r2SCAN with independent particles and HSE06's gap, at 500 nm gives Rb6W2MoO12 (space group C2/m, No. 12) (gap: HSE06, wavelength: 500, thickness: 500) a refractive index at 500 nm, if that lies below the direct gap of 1.74 and a birefringence at 500 nm, if that lies below the direct gap of 0.016.